Simulation summary

## AgBrCl (Cm)
HISS results
calculated band gap: 0.00 eV

## Sc2SnN (P63/mmc), neutral Sn interstitial, 32-atom cell
v2-sregTM results
density of states within about 0.4 eV of the Fermi level: 0.388 states/eV per atom